Calculated properties

Within r2SCAN on r2SCAN+rVV10 geometries, a surface N atom (bonded to 2 H and Si, and to Ir of the adsorbate; 0.3 Å above the adsorbate-free surface's top heavy atom) beside the adsorbed product of the step N-H* + Ir(acac)3 → N-Ir(acac)2* + Hacac on β-Si3N4(0001) surface with 6.0 NH2 and 6.0 NH groups per nm² (surface coverage 0.67 nm⁻²) (remark: the product may have lower forms) is found to have a Bader effective charge of nitrogen in the ground state of -1.46 e and an atoms-in-molecules (AIM) charge on N with the core vacancy present and its charge counted of -1.37 e.

An N atom (in C7H15N2, which has no bond to the surface; bonded to H and 2 C; donating an H bond to O; one of 2 alike) of reacted N,N'-dimethyl-2,4-pentanediimine (enamine) (turned into C7H15N2 (with H from the slab, with no bond to the surface)) on low-cristobalite SiO2 (101) facet terminated by single silanols at 4.9/nm² (surface coverage 0.61 nm⁻²) was studied in r2SCAN on r2SCAN+rVV10 geometries (remark: other products may be lower), where its Bader effective charge of nitrogen in the ground state equals -1.35 e, its atoms-in-molecules (AIM) charge on N with the core vacancy present and its charge counted equals -1.26 e, its increase in the adsorbate's Bader electron population with the core hole (an overestimate of the charge transfer) equals 0.09 and its max–min spread in initial-state N 1s chemical shifts among like atoms equals 0.31 eV.

An N atom (in C4H13N2Si; bonded to 2 C and Si, and to Al of the surface) of reacted SiH(NMe2)3 (split into C4H13N2Si (on Al and N) and C2H6N (on Al)) on clean AlN(10-10) (surface coverage 1.08 nm⁻²) was studied in r2SCAN on r2SCAN+rVV10 geometries (remark: other products may be lower), where its Bader effective charge of nitrogen in the ground state equals -1.53 e, its atoms-in-molecules (AIM) charge on N with the core vacancy present and its charge counted equals -1.35 e and its increase in the adsorbate's Bader electron population with the core hole (an overestimate of the charge transfer) equals 0.17.

Within r2SCAN on r2SCAN+rVV10 geometries, an N atom (in F2N; bonded to 2 F, and to Si of the surface) of reacted NF3 (split into F2N (on Si) and F (on Si)) on Si(111), with one H on each top Si atom (coverage 0.87 per nm²) (remark: other products may be lower; less sure, as electrons probably drifted into a level that the hole pulls down) is found to have an atoms-in-molecules (AIM) charge on N with the core vacancy present and its charge counted of -0.10 e and an increase in the adsorbate's Bader electron population with the core hole (an overestimate of the charge transfer) of 0.40.